Computed values

Al_Ru at the Σ5 (310)[001] STGB of CsCl-type RuAl, substituting for Ru 2.5 Å from the boundary plane, one antisite atom per 0.84 nm² by DFT (r2SCAN) (remark: not checked against measurements) => ΔE_seg from a substitutional site in bulk RuAl (negative = attractive) 0.44 eV
gaseous SnCl3(OiPr)⁻, doublet, anion of: trichloro(isopropoxo)tin by ωB97X-D3(BJ) => shortest central atom–ligand distance d(Sn–Cl) 2.414 angstrom, longest center-to-ligand Sn–Cl distance 2.515 angstrom, R_Sn–O 1.977 angstrom, smallest angle subtended at tin by two bonded chlorine atoms 101 deg, largest Cl–Sn–Cl bond angle 149 deg, Cl-Sn-O bond angle (min.) 94 deg
wurtzite Zn0.67Mg0.33O with Ce on 4.17% of the cation sites and compensating vacancies on 4.17% of the cation sites, stress-free, one quasi-random Zn28Mg16Ce2O48 cell, single domain by DFT (PBEsol) (remark: not checked against measurements) => piezoelectric modulus e33 1.30 C m⁻², piezoelectric modulus e31 -0.43 C m⁻², piezoelectric modulus e15 -0.38 C m⁻², effective piezoelectric stress coefficient e31,f of a clamped film -1.28 C m⁻²
isolated neutral Mn–I atom pair, lowest electronic state found, relative to the separate atoms by scalar-relativistic PBE0 (remark: not checked against measurements) => pair potential V(r) at r = 1.3 Å 48.13 eV, pair potential V(r) at r = 1.4 Å 31.29 eV, pair potential V(r) at r = 1.5 Å 20.01 eV, pair potential V(r) at r = 1.6 Å 12.46 eV, pair potential V(r) at r = 1.8 Å 3.949 eV, pair potential V(r) at r = 2 Å 0.145 eV
Ca4Pd4Si3 [C2/c], r2SCAN structure, axes b < c < a by LAK + Boltzmann transport with a constant relaxation time (remark: the same calculation in r2SCAN missed its lab check on Hall coefficients for a constant mean free path) => directionally averaged low-field Hall coefficient R0 at T = 295 K 3.45 ×10⁻¹⁰ m³/C
layer of Cl atoms adsorbed on Sc/Si-terminated ScSi(010) (lattice constants c < a < b), 1.16 nm² cell by harmonic free energies on RPBE//rev-vdW-DF2 (remark: not checked against measurements; rough, and ignores reactions; a lower bound, as no denser layer was counted) => equilibrium surface density of the adlayer, 200 °C, 10 Pa Cl2 10.3 per nm², equilibrium surface density of the adlayer, 300 °C, 10 Pa Cl2 7.7 per nm²
the reaction Ir(C2H4)2Cp(g) + 2 Al(CH3)3(g) → IrAl(s) + AlCp(g) + 7/2 C2H4(g) + 3 CH4(g) by ωB97M-V with measured sublimation enthalpies and rev-vdW-DF2's formation energy of the solid (remark: this method missed its lab check) => 298 K reaction enthalpy -1.27 eV
H-saturated Si(100)-2×1 (two H per dimer, one on each Si), band of the scissor of CH2 bonded to two C (mixed with the antisymmetric deformation of CH3 bonded to C; one mode per cell) at the reacting site after the step Si-H* + Si(nPr)Cl3 → Si-Si(nPr)Cl2* + HCl, 1.2 nm² cell by rev-vdW-DF2 (remark: not checked against measurements; the product may have lower forms) => per-cell infrared absorption intensity for light polarized normal to the surface 0.0 km/mol
amorphous Si-O-C network in which 9% of the atoms are C and none are H (model stoichiometry Si42C10O64), one CH4 molecule, at one cell's bottleneck, in a ring of 12 Si, 1 C and 11 O atoms, centred 2.7 Å from the nearest atom of the undisturbed glass, closest contact H to O 2.16 Å by r2SCAN+rVV10 (remark: not checked against measurements; the glass is a bond-switching model) => energy barrier for permeation from the gas phase to the highest saddle point on the most favourable path through the glass 0.00 eV, ETS − E_min for diffusion (TS: highest point of the easiest path through the glass, min: lowest-energy site) 0.33 eV, ZPE-corrected minus uncorrected permeation barrier 0.07 eV
wurtzite GaN [P63mc], Si on Ga's site next to interstitial N, charge 0, Cs symmetry, local vibrational mode: the 7th highest of 11, mostly of atoms other than the defect's N and Si, in a phonon gap by DFT (r2SCAN) => mode kinetic energy fraction on N at 1.77 Å from the defect's Si 0.29, fraction of the mode's kinetic energy on an N atom 1.79 Å from the defect's Si (larger fraction of 2 such atoms) 0.28, mode kinetic energy fraction on N at 1.79 Å from the defect Si atom (lower value of 2 such neighbors) 0.28
In-Zn-O in the amorphous phase (In:Zn at. ratio 1:2), O atom (neighbours Zn at 2.00 Å (which has 4 O), Zn at 2.10 Å (4 O), In at 2.13 Å (5 O), In at 2.24 Å (6 O); 2.61 Å from the defect) at interstitial H (charge 0; as H on metal; nearest metals Zn at 1.7 Å, Zn at 1.8 Å, Zn at 2.5 Å, Zn at 3.1 Å and In at 3.3 Å) by LAK on r2SCAN geometries (remark: a learned potential made the glass; the structure isn't a minimum in HSE06; this form is never the stable one in HSE06) => ¹⁷O isotropic hyperfine coupling constant -16.8 MHz, principal ¹⁷O HFCC (smallest in magnitude) -5.0 MHz, principal ¹⁷O hyperfine coupling constant of intermediate magnitude -5.2 MHz, ¹⁷O hyperfine tensor eigenvalue of greatest magnitude -40.3 MHz
the gas-phase dissociative ionization e⁻ + GeH3Br → GeH3 + Br⁺ + 2 e⁻ by CCSD(T)//ωB97X-D3(BJ) (remark: not checked against measurements) => thermochemical threshold at 0 K 15.14 eV
reaction Ta(N(CH3)2)* → Ta(CH3NCH2)* + H* on N-terminated ε-TaN(10-11) by RPBE//rev-vdW-DF2 (remark: the barrier may be too low, as DFT didn't follow the whole path) => forward activation barrier from the adsorbed reactant 0.65 eV
layered hexagonal (held flat) GaN with Zn on 8.33% of the cation sites and Ti on 8.33% of the cation sites, stress-free, one quasi-random Ga40Zn4Ti4N48 cell by DFT (PBEsol) (remark: not checked against measurements) => relative energy with respect to the wurtzite phase 352.9 meV per formula unit
a-Si3N4 with 4.3 NH2/nm² and 4.3 NH/nm², dicarbonyl(methylcyclopentadienyl)(nitrosyl)molybdenum adsorbed on a full inhibitor layer of acetic acid (bound by AcOH + NH2* → C2H3O2* + NH3; 4.3 per nm²), less one molecule per cell,, 1.16 nm² cell by r2SCAN+rVV10 (remark: one patch of a glass that a learned potential made; the slab has a lower form) => shortest O–Si distance between the molecule and the surface (O in the molecule, Si in the surface) 2.90 angstrom, h(Mo) of the precursor above the uppermost heavy atom of the unperturbed layer 1.0 angstrom, total Bader charge of the adsorbed molecule -0.01 e
e + PH2(OH) → OH + PH2+ + 2e (dissociative ionization, gas phase) by B2GP-PLYP-D3(BJ)//ωB97X-D3(BJ) (remark: not checked against measurements) => thermochemical threshold at 0 K 13.50 eV